First-principles data

## trigonal Mg2HgZnTe4 (P3m1)
mBEEF results
average electron effective mass: 0.09 m0

## orthorhombic Rb2PbTe2 (Ibam), +0.75% biaxial strain in the (001) plane
r2SCAN results
average electron effective mass: 0.96 m0

## hexagonal LiS (P63/mmc), +4.5% biaxial strain in the (0001) plane
PBEsol results
average electron effective mass: 0.73 m0

## cubic BeHg3S4 (P-43m), at 2 GPa
r2SCAN results
average electron effective mass: 0.12 m0

## orthorhombic AuC6F5 (Cmcm)
r²SCAN+D3(BJ) results
average electron effective mass: 0.90 m0

## rhombohedral PbCd3SeTe3 (R3m)
BLYP results
average electron effective mass: 0.14 m0

## hexagonal SrSi4O9 (P-6c2)
PBEsol results
average electron effective mass: 0.49 m0

## tetragonal SrLiTeF (P4/nmm)
mBEEF results
remark: doubtful
average electron effective mass: 0.42 m0

## BaSbO3 (C2/m), +2.25% uniaxial strain along [001], other dimensions held
r2SCAN results
remark: doubtful
average electron effective mass: 0.26 m0

## monoclinic SnGeSi2O8 (Pm)
mTASK results
average electron effective mass: 0.39 m0

## rhombohedral CsBiSSe (R3m), +1.6% biaxial strain in the (0001) plane
LDA results
average electron effective mass: 0.19 m0

## rhombohedral Sc2C3N6 (R-3c), at 5 GPa
PBEsol results
average electron effective mass: 1.61 m0

## orthorhombic Bi2MoO6 (Aea2)
r2SCAN results
average electron effective mass: 1.47 m0

## monoclinic MgSbS2I (C2/m)
PBEsol results
average electron effective mass: 0.34 m0

## orthorhombic Hf3WN6 (Cmc21)
PBEsol results
average electron effective mass: 0.78 m0

## monoclinic Zr6MoWN12 (Cm), +1% uniaxial strain along [010]
r2SCAN results
average electron effective mass: 0.96 m0

## monoclinic C12H8O2S (C2/c), at 1.5 GPa
GAM results
average electron effective mass: 3.45 m0

## monoclinic ZnAl2SnN4 (Pm)
r²SCAN+rVV10 results
average electron effective mass: 0.20 m0

## cubic Ba4Al6O12Te (I-43m)
PBEsol results
average electron effective mass: 0.37 m0

## tetragonal AgSc2AsSe2 (I-4m2)
HSE06 results
average electron effective mass: 1.03 m0

## orthorhombic Au2SiSe2S (Cmc21)
r2SCAN results
average electron effective mass: 0.59 m0

## K2TeI6 (R-3)
LDA results
average electron effective mass: 0.50 m0

## monoclinic CdBi2S4 (C2/m)
PBEsol results
average electron effective mass: 0.25 m0

## hexagonal InGaSeTe (P-6m2)
HSE06+D3(BJ) results
average electron effective mass: 0.10 m0

## tetragonal Li2TlGaSe4 (I-42m)
EV93 results
average electron effective mass: 0.20 m0

## Sc5GaN6 (C2/m)
HSE06 results
remark: doubtful
average electron effective mass: 0.31 m0

## rhombohedral CdBe4SSe4 (R3m)
PBEsol results
average electron effective mass: 0.37 m0

## monoclinic C5H4O3 (P21/c), at 4 GPa
vdW-DF2 results
remark: doubtful
average electron effective mass: 2.57 m0

## TiO2 (P41212)
PBEsol results
average electron effective mass: 0.92 m0
observed: TiO2 (anatase, I41/amd): electron mass 1 m_e (smallest effective mass, slightly oxygen-deficient)

## monoclinic B2SbAs (Cm), +3% uniaxial strain along [100]
PBEsol results
average electron effective mass: 0.29 m0

## orthorhombic LaZrNO2 (Pmma)
r2SCAN results
average electron effective mass: 0.55 m0

## rhombohedral RbPbCl3 (R-3c), on the lattice of RbPbBr3
LDA results
average electron effective mass: 0.49 m0